We ran DD-RSH-CAM on Rh at the Hf position in HfZrO₄ (P2₁) (ordered alloy) and found that its nearest-neighbour Rh–O distance, charge state +3 is 1.91 Å, its magnitude of the Rh displacement from its lattice site for defect charge +3 is 0.19 Å, its nearest-neighbour Rh–O distance, charge state +2 is 1.86 Å, its magnitude of the Rh displacement from its lattice site for defect charge +2 is 0.37 Å, its nearest-neighbour Rh–O distance, charge state +1 is 1.87 Å and its magnitude of the Rh displacement from its lattice site for defect charge +1 is 0.34 Å.